Computed values

ZnSrC2O6 (R-3)
functional: MACE-MPA-0 (machine-learned potential)
lowest Γ-point phonon frequency excluding acoustic modes (imaginary reported as negative): 88.09 cm^-1

Co2Ag2Cu (I4mm)
functional: EAM (force field)
C44: 65.80 GPa
Poisson's ratio (Voigt–Reuss–Hill average): 0.360
polycrystalline P-wave velocity: 4.350 km/s
speed of sound (shear waves, polycrystal): 2.036 km/s
ΘD (elastic): 283.8 K

CrBiTe2 (R-3m), at 4.5 GPa
functional: DFT-PBEsol
remark: doubtful: a reported test of magnetic order or of stability may not show what is said of it
magnetic moment: 0.00 Bohr magnetons per atom

Y2S2Se (C2/m)
functional: DFT (r2SCAN)
formation enthalpy: -2.34 eV per atom

ε-FeSi (P213), biaxially strained by -3% in the (110) plane
functional: DFT (r2SCAN)
mean atomic volume: 10.2 A^3/atom

SnGeSeTe (P21/m)
functional: r2SCAN+rVV10
hole effective mass (harmonic mean over directions): 0.263 m_e

intermetallic Ta3Al4 (Immm)
functional: DFT (r2SCAN)
average DOS within approximately ±0.2 eV of the Fermi level: 0.468 states/eV per atom

intermetallic Ta5V4Co (P4/mmm)
functional: PET-OMat-S (machine-learned potential)
lowest Γ-point phonon frequency excluding acoustic modes (imaginary reported as negative): 35.58 cm^-1